Calculated properties

- PdRhIn2 in No. 225: PET-OMAD-S (machine-learned potential) (remark: without LO-TO splitting) top zone-centre optical mode 161 1/cm
- ordered Sn0.375Si0.125Ge0.5 in No. 38: optB88-vdW DOS near E_F (about ±0.2 eV) 0.082 states/eV per atom
- Nb3SnS7Se in No. 156: r2SCAN+D3(BJ) (remark: without LO-TO splitting) top zone-centre optical mode 384 1/cm
- LiHTe in No. 40: optPBE-vdW formation enthalpy -0.4 eV atom⁻¹
- In3NSb2 in No. 156: HSE DOS near E_F (about ±0.4 eV) 0.117 states/eV per atom
- KPF6 in No. 148: SevenNet-0 (machine-learned potential) formation enthalpy -2.7 eV atom⁻¹ [measured: KPF6 (phase not stated): formation enthalpy -2350.6 kJ/mol]
- Tl3H2F in No. 139: vdW-DF formation enthalpy -0.5 eV atom⁻¹
- rutile VO2 in No. 136, P = 4.5 GPa: r²SCAN lowest ω_opt(Γ) (< 0 if imaginary) -277.9 1/cm
- Lu4N2O3 in No. 12, using the La4N2O3 cell parameters: DSH+SOC computed band gap 3.2 eV
- Sb2Se2Te in No. 166, +3% shear, axes [11-20] and [0001]: MACE-MPA-0+D3(BJ) (machine-learned potential) lowest ω_opt(Γ) (< 0 if imaginary) 58.02 1/cm
- ordered TiPtSn0.5Si0.5 in No. 115: HSE12s computed E_g^dir 1.318 eV
- InGa2N2As in P3m1: GGA-PBEsol DOS near E_F (about ±0.2 eV) 0.105 states/eV per atom